Computed values

crystal, space group, theory, enthalpy of formation [eV per atom], measured
ZnGeF6, R3, HSE, -2.5, -
Li5BO4, "Pbca, #61", r2SCAN+rVV10, -2.3, -
potassium barium fluoride KBaF3, "R3c, #161", r²SCAN, -3.6, -
InSb2Se4Br, "C2/m, #12", r2SCAN+rVV10, -0.5, -
Rh-Hf-Sn compound Rh2HfSn, "Fm-3m, #225", GGA-PBE, -0.7, -
Ba2ScBi6, Fm-3m, r2SCAN+rVV10, -0.5, -
gadolinium titanium silicide GdTiSi2, "Pmn2_1, #31", GGA-PBE, -0.7, -
Cs4SbCl, P4/mmm, r2SCAN+rVV10, -1.1, -
KV(SO4)2, "R-3, #148", r²SCAN, -1.9, -
strontium iron ruthenium oxide Sr4FeRuO8, "Cmmm, #65", r2SCAN+U, -2.5, -
titanium technetium oxide TiTc2O6, "P4_2/mnm, #136", r²SCAN, -2.2, -
Zr-W-Sn compound Zr2WSn, "F-43m, #216", r²SCAN, 0.1, -
LiBa4SbSe3, "P6_3/mmc, #194", r²SCAN, -2.0, -
sodium scandium selenide NaScSe2, "R-3m, #166", HSE, -1.8, -
AgTcCl6, R-3, r2SCAN+rVV10, -0.9, -
Bi2InO4Cl, P4/mmm, r²SCAN, -1.5, -
Th-Pd-Sn compound ThPdSn, "P6_3mc, #186", r²SCAN, -0.9, -
barium palladium phosphide BaPd2P4, "I4/mmm, #139", r²SCAN, -0.8, -
rubidium potassium indium hydride Rb2KInH6, "Fm-3m, #225", r²SCAN, -0.2, -
potassium manganese fluoride KMnF2, "Pmmm, #47", r2SCAN+U, -2.3, -
copper manganese tungsten sulfide CuMnWS4, "P-42c, #112", r²SCAN, -0.6, -
potassium cobalt sulfide K2CoS2, "Ibam, #72", GGA-PBE, -0.8, -
Dy2S3, Pnma, GGA-PBE, -2.1, -
sodium lanthanum oxide NaLaO2, "R-3m, #166", GGA-PBE, -2.6, -
scandium thallium carbide Sc3TlC, "Pm-3m, #221", r²SCAN, -0.8, -
Fe-Al compound FeAl3, "P4_2/mnm, #136", r²SCAN, -0.2, "FeAl3 (C2/m): formation enthalpy = -112.1 kJ/mol, or -0.29054 eV/atom (298 K)"
rubidium lithium phosphide Rb2LiP, "Cmcm, #63", HSEsol, -0.4, -
praseodymium copper antimonide Pr2CuSb4, "P-4m2, #115", GGA-PBEsol, -0.8, -
AgGaSiS4, I222, HSEsol, -0.6, -
Dy2AuCd2Ge3, P63/mmc, r²SCAN, -0.6, -
Li7Rh7B4, Cmmm, GGA-PBEsol, -0.4, -
Co5Si2B, I4/mcm, GGA-PBE, -0.4, -